Q: What does r2SCAN+rVV10 give for AlMeCl2 adsorbed on hydroxylated anatase TiO2(001), with 4.7 terminal OH per nm² (non-dissociative adsorption, θ = 0.78 nm⁻²) (remark: the real surface's reconstruction is left out)?
A: The Q$_{Bader}$(adsorbate), net is 0.06 e and the adsorption-induced vacuum level shift is 0.58 eV.

Task: estimate the RPBE ΔSCF on r2SCAN+rVV10 geometries result for an O atom (in CHO2; bonded to C, and to Ru of the surface) of reacted HCOOH (split into CHO2 (on Ru) and H (on Ru)) on bare Ru(0001) (coverage 0.99 per nm²) (remark: other products may be lower).
Answer: E$_B$(O 1s) (E$_F$ = 0, calibrated to one experimental line) 531.06 eV